[DD-r2SCAN] wurtzite AlN, nearest-neighbor Sc_Al–V_Al pair, net spin 1 μB at charge -2 and 0 μB at charge -3, in a metastable form at charge -2 (remark: such values missed their lab check): emission FWHM at 0 K for electron capture in charge state -2 = 0.55 eV, photoluminescence linewidth at 0 K for recombination of a valence-band hole with the defect in charge state -3 = 0.50 eV
[r2SCAN] 4H-SiC, nearest-neighbor C_i–O_i pair, net spin 0 μB at charge 0 and 1 μB at charge -1, in a metastable form at charge 0 (remark: such values missed their lab check): emission FWHM at 0 K for electron capture in charge state 0 = 0.45 eV, photoluminescence linewidth at 0 K for recombination of a valence-band hole with the defect in charge state -1 = 0.44 eV
[DD-r2SCAN] monoclinic HfO2 [P21/c], nearest-neighbor Mg_Hf–V_O pair, on the O site with 3 Hf neighbours at a mean 2.08 Å, net spin 0 μB at charge 0 and 1 μB at charge -1, in a metastable form at charge 0 (remark: the host also self-traps holes; such values missed their lab check): photoluminescence linewidth at 0 K for recombination of a valence-band hole with the defect in charge state -1 = 0.53 eV
[HSE06] diamond (C), point defect Co_C, net spin 1 μB at charge 0 and 2 μB at charge -1 (remark: such values missed their lab check): photoluminescence linewidth at 0 K for recombination of a valence-band hole with the defect in charge state -1 = 0.25 eV
[HISS] hexagonal La2O3 [P-3m1], C on La's site, net spin 1 μB at charge +2 and 0 μB at charge +1 (remark: the same atoms are lower as another defect; such values missed their lab check): emission FWHM at 0 K for electron capture in charge state +2 = 0.53 eV
[DD-r2SCAN] baddeleyite (ZrO2), point defect Zn_Zr, net spin 1 μB at charge -1 and 0 μB at charge -2 (remark: one charge is never the lowest (negative U); such values missed their lab check): emission FWHM at 0 K for electron capture in charge state -1 = 0.60 eV
[r2SCAN] alpha-quartz SiO2 [P3221], point defect Ag_Si, net spin 1 μB at charge 0 and 0 μB at charge -1 (remark: a lower electronic state was found; such values missed their lab check): emission FWHM at 0 K for electron capture in charge state 0 = 0.49 eV, photoluminescence linewidth at 0 K for recombination of a valence-band hole with the defect in charge state -1 = 0.50 eV
[HISS] diamond cubic Si, nearest-neighbor Ge_Si–Fe_i pair, net spin 3 μB at charge +1 and 2 μB at charge 0 (remark: the pair isn't bound at some charges; such values missed their lab check): photoluminescence linewidth at 0 K for recombination of a valence-band hole with the defect in charge state 0 = 0.15 eV
[HISS] diamond-cubic Ge [Fd-3m], nearest-neighbor C_Ge–N_Ge pair, net spin 1 μB at charge 0 and 0 μB at charge -1 (remark: such values missed their lab check): emission FWHM at 0 K for electron capture in charge state 0 = 0.14 eV, photoluminescence linewidth at 0 K for recombination of a valence-band hole with the defect in charge state -1 = 0.14 eV
[DD-r2SCAN] β-Si3N4 [P63/m], Tc on Si's site, net spin 2 μB at charge +1 and 1 μB at charge 0 (remark: such values missed their lab check): emission FWHM at 0 K for electron capture in charge state +1 = 0.52 eV, photoluminescence linewidth at 0 K for recombination of a valence-band hole with the defect in charge state 0 = 0.52 eV
[r2SCAN] zinc-blende GaAs [F-43m], Ga on As's site next to a vacancy of As, net spin 1 μB at charge -2 and 0 μB at charge -3, in a metastable form at charge -2 (remark: one charge is never the lowest (negative U); the same atoms are lower as another defect; such values missed their lab check): photoluminescence linewidth at 0 K for recombination of a valence-band hole with the defect in charge state -3 = 0.09 eV
[HSE06] ordered Hf0.5Zr0.5O2 [Pc], point defect Rh_Hf, net spin 1 μB at charge -2 and 0 μB at charge -3, in a metastable form at charge -2 (remark: the host also self-traps holes; such values missed their lab check): photoluminescence linewidth at 0 K for recombination of a valence-band hole with the defect in charge state -3 = 0.50 eV